Relaxed structures from a DFT study of a vacancy of O next to a vacancy of O in SiO2 (P3221)

They can include metastable forms and reference structures, such as a clean host or a free molecule. Learned potentials proposed many of the starting structures, and made any amorphous part.

A periodic cell (O94Si48, charge +3, net moment 1 μB), relaxed in HSE06:
142
Lattice="-12.2981 4.2602 0 -2.4596 -12.7805 0 7.3788 4.2602 10.8321" pbc="T T T"
Si -10.966 -2.006 0.048
Si -8.472 2.212 0.015
Si -1.091 -2.048 0.057
O -2.147 -6.269 0.384
O -11.945 2.672 0.546
O -4.604 -10.27 0.6
O -12.096 -5.864 0.624
O -4.44 -1.958 0.598
O -9.48 -1.813 0.622
O -7.05 -6.048 0.663
O -7.067 2.521 0.724
O -9.628 -6.52 1.026
O -2.171 -11.032 1.145
O -4.591 -6.794 1.141
O -9.539 1.678 1.117
O -11.982 -2.401 1.234
O -6.971 -2.424 1.182
O -4.591 1.786 1.176
O -1.909 -2.668 1.493
Si -1.223 -6.497 1.682
Si -10.951 2.118 1.714
Si -3.613 -10.729 1.788
Si -6.021 -6.547 1.825
Si -11.076 -6.336 1.767
Si -8.446 -2.216 1.794
Si -3.587 -2.285 1.905
Si -6.033 2.011 1.851
O 0.537 -3.43 2.292
O -11.466 -7.74 2.424
O -6.566 -7.902 2.485
O -1.643 -7.778 2.536
O -8.919 -3.61 2.462
O -6.518 0.611 2.48
O -1.684 0.693 2.471
O -1.397 -5.16 2.6
O -4.01 -3.659 2.585
Si -0.991 -3.637 2.707
O -3.523 -9.583 2.912
O -5.953 -5.389 2.939
O -10.928 -5.211 2.914
O -8.458 -1.089 2.94
O -3.517 -1.073 2.93
O 1.466 -1.047 2.87
O -5.96 3.117 3.019
Si -2.622 -8.46 3.623
Si -9.875 -4.21 3.592
Si -7.516 0.039 3.604
Si -2.627 0.099 3.622
Si -9.933 4.355 3.563
Si -7.501 -8.511 3.654
Si -5.06 -4.276 3.666
O -1.361 -3.015 4.111
O -8.461 -7.359 4.245
O -5.997 -3.082 4.192
O -8.457 1.195 4.204
O 1.394 1.201 4.205
O -3.6 -7.357 4.266
O -3.589 1.203 4.27
O -10.678 -2.989 4.371
O -9.017 3.711 4.715
O -1.712 -9.106 4.792
O -9.059 -4.887 4.8
O -6.674 -0.621 4.814
O -1.722 -0.532 4.799
O -4.214 -4.885 4.885
O -4.133 3.687 4.855
Si -8.529 -6.283 5.436
Si -6.181 -2.031 5.396
Si -1.272 -1.971 5.356
Si -8.542 2.316 5.364
Si 1.293 2.286 5.391
Si -3.663 -6.285 5.465
Si -3.658 2.282 5.472
Si 1.709 -6.803 5.889
O 0.214 -1.883 5.946
O 2.747 2.543 6.046
O -7.08 -6.022 6.077
O -2.18 -6.046 6.057
O -7.111 2.544 6.059
O -4.809 -1.811 6.196
O -2.205 2.476 6.155
O -7.321 -2.65 6.377
O -2.271 -2.494 6.499
O 2.702 -2.47 6.471
O 0.293 1.72 6.531
O -4.633 -6.818 6.636
O 0.32 -6.606 6.571
O -4.667 1.747 6.611
O -7.095 6.029 6.588
Si 1.25 -2.27 7.125
Si -6.098 -6.543 7.248
Si -1.188 -6.489 7.225
Si -3.688 -2.315 7.231
Si -6.141 1.994 7.22
Si -1.113 2.014 7.237
Si 3.731 1.983 7.2
Si -8.621 -2.494 7.275
O -1.572 -7.914 7.847
O 0.784 -3.662 7.8
O -6.707 0.605 7.807
O 3.2 0.6 7.815
O -4.105 -3.705 7.904
O -1.674 0.621 7.907
O -4.229 4.883 7.882
O 3.366 -8.08 8.125
O 3.691 -5.439 8.173
O 1.284 -1.132 8.272
O -6.015 -5.435 8.416
O -1.112 -5.378 8.377
O -3.54 -1.189 8.398
O -6.053 3.078 8.417
O -0.953 3.083 8.421
O 3.777 3.101 8.373
Si -7.672 -0.063 8.906
Si -0.124 -4.265 8.984
Si 2.276 -0.058 8.959
Si -2.677 0 8.994
Si -5.092 4.197 9.045
Si 0.003 4.226 9.042
Si -5.049 -4.322 9.058
Si 2.229 -8.627 9.16
O 3.622 -3.252 9.556
O -1.048 -3.094 9.629
O 1.353 -7.392 9.677
O -5.966 -3.16 9.685
O 1.374 1.063 9.686
O -0.929 5.348 9.709
O -3.575 1.05 9.779
O -6.016 5.289 9.828
O -6.762 -0.717 10.058
O 3.214 -0.732 10.085
O -1.59 -0.575 10.133
O -4.081 3.587 10.143
O -4.112 -4.945 10.208
O 0.786 -4.883 10.154
O 1.002 3.608 10.152
O 5.418 3.455 10.426
Si 3.706 -2.13 10.708
Si 1.306 -6.249 10.83
Si -6.137 -2.002 10.786
Si -1.073 -2.018 10.799
Si 1.422 2.206 10.817

A periodic cell (O94Si48, charge +1, net moment 1 μB), relaxed in HSE06:
142
Lattice="-12.2981 4.2602 0 -2.4596 -12.7805 0 7.3788 4.2602 10.8321" pbc="T T T"
Si -6.068 -10.51 0
Si -8.524 -6.242 0.005
Si -10.964 -2.035 0.008
Si -1.096 -2.029 0.028
Si -8.466 2.21 0.006
O -2.165 -6.261 0.389
O -11.954 2.691 0.538
O -4.59 -10.279 0.592
O -7.063 -6.025 0.646
O -4.462 -1.958 0.601
O -9.492 -1.826 0.618
O -12.022 -5.902 0.651
O -7.056 2.489 0.715
O -4.614 -6.809 1.127
O -9.543 1.715 1.118
O -2.138 -10.996 1.162
O -9.554 -6.659 1.171
O -6.986 -2.453 1.174
O -11.993 -2.43 1.193
O -4.572 1.798 1.202
O -1.914 -2.663 1.467
Si -1.218 -6.506 1.665
Si -10.963 2.132 1.706
Si -3.592 -10.715 1.781
Si -6.054 -6.53 1.795
Si -11 -6.375 1.815
Si -8.467 -2.245 1.79
Si -3.588 -2.278 1.894
Si -6.025 2.01 1.856
O 0.53 -3.429 2.261
O -6.593 -7.879 2.481
O -11.5 -7.757 2.473
O -1.651 -7.775 2.529
O -8.94 -3.614 2.485
O -6.5 0.611 2.493
O -1.654 0.701 2.465
O -1.387 -5.163 2.58
O -3.997 -3.646 2.591
Si -0.993 -3.638 2.685
O -3.533 -9.566 2.906
O -5.928 -5.389 2.929
O -8.451 -1.079 2.902
O -3.5 -1.054 2.904
O 1.429 -1.058 2.885
O -10.917 -5.236 2.961
O -5.977 3.123 3.015
Si -7.521 -8.497 3.646
Si -2.614 -8.46 3.627
Si -9.905 -4.182 3.648
Si -7.517 0.027 3.599
Si -2.606 0.107 3.61
Si -9.969 4.342 3.591
Si -5.046 -4.281 3.67
O -1.368 -3.012 4.085
O -5.98 -3.094 4.204
O -8.446 1.196 4.195
O 1.338 1.165 4.238
O -8.481 -7.377 4.282
O -3.578 -7.357 4.288
O -3.566 1.21 4.257
O -10.689 -2.983 4.389
O -9.068 3.679 4.749
O -1.702 -9.122 4.776
O -9.01 -4.884 4.789
O -6.68 -0.639 4.804
O -1.705 -0.539 4.778
O -4.131 3.693 4.823
O -4.18 -4.89 4.877
Si -1.277 -1.981 5.346
Si -8.526 -6.264 5.445
Si -6.2 -2.047 5.415
Si -8.564 2.286 5.379
Si 1.277 2.274 5.406
Si -3.62 -6.278 5.484
Si -3.64 2.3 5.455
Si 1.678 -6.301 5.732
O 0.21 -1.916 5.932
O 2.742 2.496 6.039
O -7.062 -6.041 6.079
O -2.142 -6.046 6.073
O -7.137 2.529 6.081
O -2.193 2.531 6.117
O -4.814 -1.797 6.188
O -7.325 -2.653 6.392
O -2.29 -2.496 6.473
O 2.687 -2.522 6.479
O 0.362 -6.682 6.626
O 0.276 1.747 6.553
O -4.672 1.766 6.572
O -7.085 6.055 6.61
O -4.608 -6.794 6.65
Si 1.232 -2.3 7.128
Si -1.117 -6.512 7.23
Si -8.73 -2.454 7.171
Si -3.693 -2.283 7.237
Si -6.13 1.989 7.219
Si -1.158 2 7.236
Si 3.73 1.989 7.205
Si -6.078 -6.536 7.254
O 0.738 -3.65 7.846
O -6.675 0.603 7.821
O 3.227 0.591 7.819
O -1.601 -7.92 7.851
O -4.119 -3.689 7.885
O -1.712 0.623 7.853
O -4.192 4.884 7.895
O 3.314 -8.054 8.071
O 3.749 -5.476 8.204
O 1.29 -1.122 8.231
O -6.008 -5.428 8.424
O -1.115 -5.406 8.408
O -3.536 -1.177 8.395
O -6.029 3.087 8.404
O -0.996 3.084 8.42
O 3.744 3.085 8.394
Si -7.631 -0.102 8.913
Si 2.277 -0.068 8.942
Si -0.17 -4.263 9.032
Si -2.611 -0.02 9.025
Si -5.071 4.199 9.047
Si -0.026 4.213 9.031
Si 2.215 -8.604 9.112
Si -5.035 -4.309 9.054
O 3.654 -3.289 9.565
O 1.328 -7.406 9.702
O -5.939 -3.166 9.724
O -1.092 -3.129 9.703
O -3.568 1.085 9.702
O 1.389 1.059 9.673
O -0.957 5.327 9.721
O -6.007 5.301 9.808
O 3.203 -0.762 10.065
O -6.687 -0.703 10.077
O -4.082 -4.948 10.183
O 0.789 -4.884 10.171
O -1.628 -0.608 10.156
O -4.089 3.602 10.171
O 0.968 3.591 10.151
O 5.419 3.468 10.384
Si 3.694 -2.155 10.701
Si -6.069 -1.99 10.814
Si 1.4 2.192 10.81

A periodic cell (O94Si48), relaxed in HSE06:
142
Lattice="-12.2981 4.2602 0 -2.4596 -12.7805 0 7.3788 4.2602 10.8321" pbc="T T T"
Si -6.071 -10.517 0
Si -8.532 -6.258 0.002
Si -1.1 -2.015 0.017
O -2.171 -6.26 0.385
O -11.96 2.711 0.532
O -4.592 -10.284 0.595
O -7.071 -6.034 0.646
O -12.023 -5.887 0.649
O -4.467 -1.959 0.606
O -9.491 -1.837 0.607
O -7.053 2.487 0.715
O -4.619 -6.813 1.117
O -9.546 1.739 1.107
O -2.135 -10.983 1.163
O -9.563 -6.663 1.168
O -6.992 -2.473 1.162
O -12.001 -2.426 1.173
O -4.567 1.807 1.218
O -1.915 -2.655 1.458
Si -1.22 -6.503 1.659
Si -10.969 2.143 1.695
Si -3.59 -10.71 1.781
Si -6.054 -6.528 1.793
Si -11.005 -6.362 1.819
Si -8.472 -2.259 1.79
Si -3.581 -2.274 1.893
Si -6.025 2.014 1.862
O 0.53 -3.426 2.229
O -6.589 -7.873 2.491
O -11.517 -7.753 2.459
O -1.655 -7.772 2.522
O -8.948 -3.62 2.485
O -6.492 0.618 2.503
O -1.64 0.707 2.477
O -1.395 -5.158 2.567
O -3.994 -3.636 2.599
Si -0.98 -3.642 2.684
O -3.537 -9.557 2.902
O -5.917 -5.382 2.919
O -8.44 -1.069 2.871
O 1.421 -1.057 2.884
O -3.494 -1.043 2.896
O -10.918 -5.239 2.965
O -5.984 3.139 3.013
Si -2.613 -8.454 3.625
Si -7.52 0.023 3.599
Si -2.6 0.108 3.614
Si -9.973 4.343 3.586
Si -7.527 -8.486 3.652
Si -5.046 -4.274 3.676
Si -9.943 -4.14 3.667
O -1.368 -2.995 4.068
O -5.987 -3.098 4.211
O -8.434 1.21 4.185
O 1.33 1.16 4.238
O -8.481 -7.366 4.289
O -3.575 -7.354 4.29
O -3.559 1.214 4.26
O -10.743 -2.963 4.352
O -9.062 3.683 4.735
O -1.705 -9.128 4.768
O -9.018 -4.87 4.779
O -6.682 -0.645 4.798
O -1.706 -0.54 4.786
O -4.137 3.692 4.825
O -4.175 -4.891 4.875
Si -1.267 -1.987 5.345
Si -8.535 -6.236 5.441
Si -6.216 -2.053 5.432
Si -8.559 2.29 5.374
Si 1.277 2.273 5.403
Si -3.608 -6.274 5.491
Si -3.643 2.302 5.458
Si 1.545 -5.998 5.563
O 0.216 -1.907 5.932
O 2.739 2.481 6.034
O -7.065 -6.028 6.072
O -2.14 -6.05 6.086
O -7.127 2.537 6.07
O -2.198 2.538 6.123
O -4.794 -1.787 6.152
O -7.3 -2.641 6.439
O -2.282 -2.505 6.469
O 2.706 -2.489 6.494
O 0.27 1.75 6.548
O -4.616 -6.792 6.643
O 0.387 -6.738 6.622
O -4.672 1.765 6.575
O -7.084 6.066 6.61
Si -8.827 -2.413 7.06
Si 1.239 -2.306 7.123
Si -6.084 -6.527 7.245
Si -1.066 -6.532 7.209
Si -3.695 -2.282 7.214
Si -6.136 1.987 7.216
Si -1.159 2.002 7.239
Si 3.732 1.998 7.205
O -1.614 -7.925 7.845
O -6.682 0.605 7.817
O -1.713 0.622 7.848
O 3.24 0.59 7.816
O -4.136 -3.683 7.864
O 0.742 -3.626 7.878
O -4.201 4.891 7.882
O 3.284 -8.027 8.032
O 3.736 -5.488 8.198
O 1.286 -1.11 8.217
O -6.006 -5.432 8.427
O -1.104 -5.422 8.402
O -3.536 -1.181 8.379
O -6.031 3.089 8.399
O -0.998 3.077 8.428
O 3.731 3.081 8.401
Si -7.65 -0.126 8.891
Si 2.28 -0.068 8.929
Si -5.035 -4.306 9.045
Si -0.171 -4.279 9.032
Si -2.611 -0.03 9.016
Si -5.069 4.2 9.039
Si -0.023 4.215 9.027
Si 2.215 -8.582 9.074
O 3.656 -3.295 9.559
O 1.31 -7.422 9.721
O -5.927 -3.172 9.739
O -1.106 -3.154 9.714
O -3.567 1.073 9.697
O 1.398 1.062 9.664
O -0.961 5.318 9.728
O -5.996 5.296 9.815
O 3.199 -0.768 10.057
O -6.686 -0.701 10.064
O -1.627 -0.626 10.142
O -4.074 3.594 10.147
O -4.06 -4.945 10.157
O 0.785 -4.888 10.182
O 0.962 3.589 10.155
O 5.422 3.473 10.353
Si 3.691 -2.163 10.69
Si -6.069 -1.981 10.808
Si -3.583 2.219 10.829
Si 1.398 2.188 10.809
Si -1.081 6.476 10.828

A periodic cell (O94Si48, charge +1, net moment 1 μB), relaxed in HSE06:
142
Lattice="-12.2981 4.2602 0 -2.4596 -12.7805 0 7.3788 4.2602 10.8321" pbc="T T T"
Si -8.513 -6.245 0.004
Si -3.608 -6.233 0.019
Si -1.145 -2.036 0.02
O -4.693 -10.196 0.632
O -12.052 -6.015 0.635
O -4.597 -1.81 0.609
O -9.556 -1.744 0.647
O -7.079 2.57 0.616
O -7.095 -6.003 0.73
O -2.163 -6.005 0.708
O -11.98 2.385 0.681
O -9.573 -6.769 1.101
O -4.623 -6.775 1.144
O -11.992 -2.521 1.149
O -7.077 -2.405 1.108
O -2.233 -10.962 1.157
O -2.141 -2.477 1.211
O -9.493 1.71 1.166
O -4.647 1.778 1.171
Si -3.689 -10.702 1.796
Si -1.141 -6.583 1.8
Si -11.017 -6.523 1.759
Si -6.051 -6.528 1.845
Si -3.626 -2.265 1.807
Si -8.524 -2.239 1.777
Si -10.932 1.964 1.818
Si -6.105 2.04 1.788
O -11.53 -7.896 2.422
O -9.003 -3.641 2.42
O -6.675 0.66 2.385
O -1.741 0.687 2.423
O -6.571 -7.922 2.457
O -1.662 -7.942 2.456
O -4.082 -3.64 2.512
O -11.395 0.56 2.534
O -10.912 -5.392 2.91
O -3.608 -1.105 2.925
O -3.597 -9.597 2.979
O -5.885 -5.457 3.043
O -1.006 -5.491 3.026
O -8.486 -1.152 2.973
O 1.412 -1.185 2.973
O -6.026 3.132 2.969
Si -9.953 -4.281 3.546
Si -7.516 -8.536 3.612
Si -2.586 -8.534 3.645
Si -0.074 -4.346 3.597
Si -7.529 0 3.574
Si -2.608 -0.028 3.574
Si -9.957 4.239 3.6
Si -4.968 -4.301 3.692
O -8.428 -7.371 4.246
O -10.918 -3.101 4.155
O -5.943 -3.195 4.34
O -8.477 1.085 4.293
O 1.391 1.078 4.278
O -3.373 -7.344 4.386
O -3.486 1.053 4.366
O -0.829 -3.367 4.572
O -1.597 -0.807 4.569
O -1.629 -9.207 4.746
O -6.522 -0.634 4.656
O -8.991 3.623 4.729
O -9.091 -4.884 4.761
O -3.975 -4.876 4.845
O -4.132 3.586 4.754
Si 1.154 -6.289 5.298
Si -8.536 -6.261 5.406
Si -6.126 -2 5.403
Si -8.521 2.248 5.413
Si -3.594 2.239 5.448
Si 1.325 2.206 5.424
Si -1.123 -2.028 5.48
Si -3.508 -6.25 5.581
O -0.211 -6.432 6.076
O -7.096 -5.985 6.065
O -7.07 2.48 6.059
O -2.144 2.528 6.083
O 2.771 2.472 6.081
O 2.438 -5.957 6.163
O -4.75 -1.744 6.19
O 0.258 -1.636 6.189
O -7.312 -2.406 6.42
O -2.245 -2.479 6.533
O 2.726 -2.475 6.546
O -4.653 -6.748 6.611
O 0.307 1.733 6.577
O -4.603 1.768 6.613
O -7.071 5.994 6.559
Si -1.577 -6.341 7.003
Si -6.116 -6.505 7.235
Si -8.684 -2.19 7.211
Si -6.071 1.989 7.226
Si -1.136 2.011 7.229
Si 3.783 1.96 7.228
Si -3.667 -2.253 7.263
Si 1.309 -2.232 7.265
O -1.719 -7.769 7.769
O 0.759 -3.649 7.799
O -6.606 0.601 7.84
O 3.168 -7.849 7.859
O -4.152 -3.647 7.908
O -1.673 0.632 7.864
O 3.261 0.58 7.869
O -4.19 4.896 7.868
O -1.291 -5.216 8.137
O -6.053 -5.388 8.396
O 3.751 -5.327 8.351
O -3.512 -1.155 8.426
O -6.024 3.095 8.398
O -1.028 3.14 8.373
O 3.876 3.07 8.394
O 1.436 -1.197 8.484
Si -0.24 -4.257 8.917
Si 2.332 -8.562 9.048
Si -7.558 0.029 9.006
Si -2.58 0.003 9.039
Si -5.096 4.245 9.03
Si -0.099 4.309 8.97
Si -5.116 -4.259 9.051
Si 2.342 0 9.063
O -1.044 -3.074 9.647
O 1.374 1.146 9.643
O 1.377 -7.478 9.739
O -6.058 -3.118 9.679
O 3.861 -3.051 9.656
O -3.533 1.136 9.668
O -6.044 5.353 9.707
O -1.044 5.416 9.661
O 0.639 -5.02 10.027
O 0.894 3.685 10.081
O -4.204 -4.893 10.218
O -6.644 -0.617 10.162
O -1.63 -0.59 10.199
O -4.146 3.633 10.184
O 5.785 3.609 10.165
O 3.276 -0.564 10.252
Si 1.25 -6.284 10.809
Si -6.131 -1.987 10.829
Si -3.615 2.255 10.816
Si 1.327 2.294 10.774
Si -1.148 6.524 10.823

A periodic cell (O94Si48, charge -1, net moment 1 μB), relaxed in HSE06:
142
Lattice="-12.2981 4.2602 0 -2.4596 -12.7805 0 7.3788 4.2602 10.8321" pbc="T T T"
Si -8.519 -6.258 0.009
Si -3.605 -6.234 0.015
Si -1.13 -2.04 0.006
Si -8.547 2.258 0.009
O -4.69 -10.186 0.643
O -12.054 -5.987 0.639
O -9.557 -1.761 0.65
O -4.63 -1.798 0.621
O -7.084 2.561 0.612
O -7.099 -6.011 0.732
O -2.163 -5.999 0.689
O -11.982 2.342 0.704
O -9.585 -6.756 1.112
O -4.624 -6.782 1.139
O -12.008 -2.523 1.133
O -7.094 -2.46 1.11
O -2.226 -10.952 1.16
O -2.172 -2.467 1.157
O -9.497 1.719 1.195
O -4.646 1.789 1.177
Si -3.68 -10.691 1.804
Si -11.029 -6.502 1.774
Si -6.048 -6.529 1.845
Si -1.14 -6.52 1.821
Si -8.537 -2.264 1.789
Si -3.634 -2.264 1.796
Si -6.11 2.039 1.786
Si -10.949 1.911 1.866
O -11.551 -7.884 2.415
O -9.027 -3.656 2.436
O -6.669 0.657 2.387
O -1.727 0.695 2.429
O -6.569 -7.927 2.456
O -1.669 -7.9 2.454
O -4.094 -3.637 2.503
O -11.339 0.53 2.604
O -10.928 -5.392 2.939
O -3.598 -1.103 2.913
O -3.583 -9.583 2.981
O -5.881 -5.463 3.046
O -1.002 -5.42 2.992
O -8.473 -1.16 2.966
O 1.391 -1.177 2.974
O -6.036 3.137 2.965
Si -7.518 -8.538 3.61
Si -2.572 -8.51 3.643
Si -9.99 -4.255 3.589
Si -7.528 -0.007 3.574
Si -2.594 -0.037 3.574
Si -9.973 4.238 3.592
Si -4.963 -4.301 3.695
Si 0.084 -4.472 3.754
O -10.923 -3.095 4.192
O -8.426 -7.377 4.251
O -5.952 -3.202 4.339
O -8.471 1.085 4.291
O 1.385 1.079 4.286
O -3.376 -7.345 4.401
O -3.486 1.049 4.352
O -0.795 -3.368 4.55
O -1.596 -0.806 4.577
O -1.612 -9.2 4.733
O -6.512 -0.634 4.653
O -8.99 3.625 4.713
O -4.133 3.579 4.749
O -9.085 -4.89 4.765
O -3.97 -4.87 4.848
Si 1.098 -6.095 5.181
Si -8.531 -6.258 5.408
Si -1.113 -2.067 5.446
Si -6.144 -2.008 5.406
Si -8.53 2.25 5.406
Si -3.597 2.228 5.439
Si 1.332 2.218 5.424
Si -3.462 -6.234 5.592
O -0.146 -6.502 6.146
O -7.083 -5.993 6.06
O 2.427 -5.885 6.101
O -7.078 2.489 6.055
O -2.151 2.523 6.08
O 2.779 2.465 6.082
O -4.766 -1.758 6.196
O 0.241 -1.621 6.198
O -7.34 -2.399 6.411
O -2.248 -2.492 6.512
O 2.717 -2.462 6.543
O -4.625 -6.722 6.62
O -4.611 1.754 6.598
O 0.308 1.761 6.58
O -7.06 5.988 6.565
Si -1.516 -6.376 6.998
Si -8.75 -2.154 7.149
Si -6.094 -6.5 7.229
Si -3.66 -2.263 7.248
Si -6.076 1.988 7.216
Si -1.14 2.017 7.23
Si 3.792 1.961 7.232
Si 1.294 -2.225 7.258
O -1.725 -7.787 7.801
O 3.128 -7.818 7.826
O 0.749 -3.638 7.807
O -6.615 0.605 7.834
O -4.141 -3.651 7.914
O -1.666 0.633 7.862
O 3.266 0.577 7.869
O -4.161 4.893 7.856
O -1.292 -5.235 8.147
O 3.724 -5.317 8.326
O -6.053 -5.384 8.396
O -3.505 -1.16 8.411
O -6.009 3.099 8.382
O -1.058 3.142 8.379
O 3.888 3.061 8.406
O 1.428 -1.191 8.483
Si -0.242 -4.274 8.915
Si 2.351 -8.556 9.033
Si -7.58 0.024 8.989
Si -2.575 -0.005 9.031
Si -5.073 4.243 9.017
Si -0.126 4.309 8.986
Si -5.11 -4.259 9.054
Si 2.338 0.003 9.06
O 3.849 -3.049 9.646
O 1.37 1.154 9.632
O -6.047 -3.115 9.686
O -1.053 -3.105 9.67
O -3.53 1.121 9.669
O -6.023 5.351 9.688
O -1.081 5.41 9.675
O 1.391 -7.507 9.775
O 0.657 -5.032 10.016
O -6.66 -0.622 10.144
O 5.839 3.611 10.124
O 0.843 3.676 10.116
O -4.206 -4.894 10.226
O -1.621 -0.606 10.185
O -4.123 3.623 10.164
O 3.264 -0.565 10.253
Si 1.259 -6.29 10.813
Si -6.13 -1.977 10.826
Si -3.618 2.244 10.818
Si 1.301 2.282 10.785

A periodic cell (O94Si48), relaxed in HSE06:
142
Lattice="-12.2981 4.2602 0 -2.4596 -12.7805 0 7.3788 4.2602 10.8321" pbc="T T T"
Si -6.081 -10.548 0.043
Si -3.581 -6.204 0.052
Si -1.151 -2.079 0.073
Si -8.64 2.154 0.067
O -7.075 -6.06 0.621
O -12.029 -6.02 0.626
O -4.656 -1.682 0.645
O -4.645 -10.272 0.711
O -2.147 -5.947 0.729
O -9.58 -1.78 0.661
O -7.189 2.457 0.701
O -12.065 2.211 0.895
O -12.021 -2.661 0.988
O -2.175 -11.068 1.144
O -9.559 -6.739 1.12
O -2.262 -2.523 1.145
O -7.097 -2.43 1.105
O -4.608 -6.731 1.181
O -9.601 1.533 1.224
O -4.676 1.794 1.176
Si -3.598 -10.769 1.83
Si -11.009 -6.505 1.777
Si -6.083 -6.537 1.795
Si -1.04 -6.456 1.784
Si -8.535 -2.259 1.791
Si -3.691 -2.237 1.804
Si -6.129 2.008 1.825
Si -11.001 1.749 2.048
O -11.508 -7.891 2.426
O -6.583 -7.926 2.439
O -8.987 -3.668 2.424
O -4.254 -3.597 2.453
O -6.6 0.621 2.489
O -1.66 0.651 2.509
O -1.601 -7.735 2.574
O -0.648 -5.238 2.76
O -3.444 -9.609 2.935
O -10.927 -5.37 2.923
O -6.083 -5.407 2.945
O 1.464 -1.224 3.037
O -8.477 -1.147 2.968
O -3.571 -1.122 2.956
O -6.049 3.144 2.966
Si -7.526 -8.532 3.601
Si -2.554 -8.471 3.638
Si -5.175 -4.255 3.6
Si 0.348 -4.258 3.61
Si -9.979 -4.237 3.568
Si -2.582 -0.05 3.629
Si -7.534 -0.016 3.633
Si -9.933 4.243 3.608
O -10.872 -3.021 4.128
O -8.429 -7.367 4.245
O -3.552 -7.395 4.297
O -6.126 -3.144 4.269
O -8.492 1.107 4.286
O 1.443 1.132 4.26
O -0.665 -3.285 4.449
O -3.497 1.055 4.352
O -4.239 -4.891 4.743
O -1.622 -0.797 4.679
O -4.14 3.582 4.739
O -1.616 -9.132 4.769
O -9.11 -4.88 4.764
O -6.587 -0.631 4.782
O -8.955 3.658 4.753
Si 1.272 -6.029 5.159
Si -8.55 -6.249 5.399
Si -3.7 -6.246 5.415
Si -6.145 -2.034 5.441
Si -3.598 2.237 5.438
Si -8.515 2.263 5.419
Si 1.356 2.264 5.408
Si -1.07 -2.093 5.452
O -9.635 -1.621 6.006
O -7.112 -5.973 6.062
O -2.288 -5.902 6.079
O -4.687 -1.905 6.105
O -7.055 2.449 6.06
O -2.143 2.524 6.058
O 2.786 2.518 6.103
O 0.253 -1.638 6.248
O 0.187 -6.504 6.284
O -2.191 -2.631 6.483
O 0.329 1.765 6.539
O -4.69 -6.778 6.567
O -7.207 -2.454 6.572
O 2.74 -2.441 6.564
O -4.595 1.767 6.615
O -7.07 5.995 6.561
Si -1.185 -6.422 7.12
Si -6.131 -6.512 7.221
Si -3.603 -2.361 7.21
Si -8.664 -2.159 7.192
Si -6.062 1.977 7.238
Si -1.114 2.015 7.19
Si 3.798 1.994 7.245
Si 1.327 -2.211 7.298
O -1.66 -7.822 7.785
O -1.603 0.612 7.807
O -4.199 4.886 7.85
O 3.151 -7.796 7.881
O 0.832 -3.627 7.879
O -6.577 0.599 7.888
O 3.272 0.611 7.882
O -4.071 -3.707 7.968
O -1.043 -5.388 8.342
O 3.737 -5.293 8.349
O -3.461 -1.178 8.298
O -1.029 3.142 8.338
O -6.039 -5.403 8.384
O -6.029 3.099 8.394
O 3.923 3.079 8.431
O 1.452 -1.161 8.505
Si -2.54 -0.033 8.944
Si -0.11 -4.274 9.017
Si -7.56 0.028 9.034
Si -5.083 4.235 9.029
Si -0.119 4.318 8.958
Si 2.378 -8.546 9.085
Si -5.088 -4.305 9.073
Si 2.361 0.031 9.08
O -6.013 -3.122 9.648
O -3.467 1.125 9.561
O -1.068 -3.157 9.667
O 3.887 -3.039 9.7
O 1.403 1.185 9.658
O -6.004 5.349 9.722
O -1.098 5.395 9.653
O 1.41 -7.481 9.801
O -1.628 -0.641 10.126
O 0.825 3.704 10.113
O 0.813 -4.931 10.159
O -6.67 -0.655 10.191
O -4.116 3.595 10.151
O 5.848 3.592 10.189
O -4.298 -4.981 10.307
O 3.29 -0.544 10.265
Si -6.104 -2.022 10.819
Si -1.148 -2.018 10.804
Si -3.599 2.194 10.751
Si 1.298 2.326 10.79
